With r2SCAN, we obtain for ScZr3N3 (Pm-3m) a formation enthalpy of -1.7 eV atom⁻¹.

With r2SCAN, we obtain for Cu₂O₄SiSr (I4̄2m, No. 121) a cell volume per atom of 12 Å^3/atom.

Calculations on the (0001) surface of AlCr2VO6 (R3) with r2SCAN (remark: may be polar) yield a specific surface energy of 1.8 J/m².

Calculations on OZr₃ (P6₃22, No. 182) with r2SCAN yield a Wulff-averaged surface energy of 1.82 J/m², a particle flatness (Wulff model) of 1, a crystal elongation from the Wulff construction of 1.06, a Wadell sphericity of the Wulff polyhedron of 0.95 and a formation energy ΔEf for a 5 nm crystallite of -1.256 eV atom⁻¹.

With r2SCAN, we obtain for the NbSn₃ (111) surface (P4₂/mnm, No. 136) (remark: on (111), next to Nb) a DFT-r2SCAN reaction barrier for NH₃ dissociation from the adsorbed molecular precursor of 1.19 eV, a r2SCAN TS energy for NH₃ dissociation relative to the gas-phase molecule and clean surface of -0.01 eV and a DFT-r2SCAN energy of side-by-side NH₃ dissociation products of -0.84 eV.

Calculations on cubic CrO₃Sr with r2SCAN yield a cell volume per atom of 11 Å^3/atom.

With r2SCAN, we obtain for Cl₄LuNa (Pbcn, No. 60) a cell volume per atom of 28 Å^3/atom.

Calculations on Ir₂OTi₃V (Fd3̄m, No. 227) with r2SCAN yield a bulk modulus B of 240 GPa.

With r2SCAN+U, we obtain for Ba₄Ni₄O₂₈P₇Si (P1, No. 1) a formation enthalpy of -2.6 eV atom⁻¹.

Calculations on HgPt₈ (P3̄m1, No. 164) with r2SCAN yield a bulk modulus B of 244 GPa.

With r2SCAN, we obtain for CdZn3O4 (P21) a formation enthalpy of -1.5 eV atom⁻¹.

Calculations on Rb2CuVTe4 (Fddd) with r2SCAN+rVV10 yield a magnetization M of 0.0 μB per atom.

With r2SCAN, we obtain for Ca₄Pt₂Si (P4/mmm, No. 123) a magnetization M of 0.0 μB per atom.

With r2SCAN, we obtain for a neutral Nb vacancy in KNbO2 (P63/mmc) (Nb-rich) a ΔEf of 3.7 eV.

Calculations on CuZnSc2AlO6 (P2/m) with r2SCAN yield a magnetization M of 0.0 μB per atom.

Calculations on B₃HgSc₂ (R3̄m, No. 166) with r2SCAN yield a density ρ of 6.88 g/cm3, a cohesive energy of 5.24 eV atom⁻¹ and a DOS at EF of 0.51 per eV per atom.